Computed values

crystal; space group; case; method; result
HfTi2VSi8; P1; neutral V-on-Si antisite (next to 2 Hf, 2 Si, 2 Ti and 2 V), 36-atom cell; HSE12; near-Fermi-level density of states (DOS, window half-width ≈ 0.4 eV) 0.226 states/eV per atom
orthorhombic Ru5CuAl6; No. 71; neutral O interstitial, 24-atom cell; DFT-PBEsol; near-Fermi-level density of states (DOS, window half-width ≈ 0.4 eV) 0.486 states/eV per atom
trigonal Sc6PtBi2; No. 157; -; DFT-r2SCAN; near-Fermi-level density of states (DOS, window half-width ≈ 0.4 eV) 1.097 states/eV per atom
tetragonal TiAu8; No. 139; -; SOGGA11; near-Fermi-level density of states (DOS, window half-width ≈ 0.4 eV) 0.685 states/eV per atom
LiNb2O4; Pnnm; neutral Nb vacancy, 28-atom cell; DFT-r2SCAN; near-Fermi-level density of states (DOS, window half-width ≈ 0.4 eV) 0.340 states/eV per atom
tetragonal MgYSn2; No. 123; -; DFT-r2SCAN; near-Fermi-level density of states (DOS, window half-width ≈ 0.4 eV) 0.463 states/eV per atom
trigonal HfZr3NbS10; No. 156; substitutional Sb impurity at the S site (site 7 of 10), 1 in 30; TM; near-Fermi-level density of states (DOS, window half-width ≈ 0.4 eV) 0.272 states/eV per atom
Ca2Pt3AuGe4; P-4m2; neutral B interstitial, 30-atom cell; OFR2; near-Fermi-level density of states (DOS, window half-width ≈ 0.4 eV) 0.411 states/eV per atom
rhombohedral ordered In0.75Ga0.25P0.5Sb0.5; No. 160; -; HSEsol; near-Fermi-level density of states (DOS, window half-width ≈ 0.4 eV) 0.026 states/eV per atom
Ru2Co3Ni5; P3m1; Ir substituting for Co (site 2 of 3), 16.7% Ir; DFT-r2SCAN; "near-Fermi-level density of states (DOS, window half-width ≈ 0.4 eV) 1.143 states/eV per atom; spin polarization near the Fermi level -38.00 %; cell spin magnetic moment 15.04 Bohr magnetons; highest spin moment of any atom 1.970 Bohr magnetons"
tetragonal Sc2Rh5P2; No. 123; neutral Sc-on-P antisite defect, 36-atom cell; DFT-r2SCAN; near-Fermi-level density of states (DOS, window half-width ≈ 0.4 eV) 0.501 states/eV per atom
cubic NbRu2Fe; No. 225; -; SCAN+rVV10; "near-Fermi-level density of states (DOS, window half-width ≈ 0.4 eV) 0.445 states/eV per atom; spin polarization near the Fermi level -36.86 %; highest spin moment of any atom 3.464 Bohr magnetons"